Computed values

When NbNi2 [Cmcm] (+1.6% biaxial strain in the (001) plane) is calculated with r2SCAN meta-GGA, the lowest zone-centre optic mode frequency (negative when imaginary) is 82.35 cm⁻¹.